{"formula": "WV3N4", "sg": "Pmm2, no. 25", "xc": "GGA-PBEsol", "phonon-limited resistivity at 300 K [μΩ cm]": 10.0}
{"formula": "BaPd2Sb", "sg": "R-3m, no. 166", "xc": "r²SCAN", "phonon-limited resistivity at 300 K [μΩ cm]": 31.9}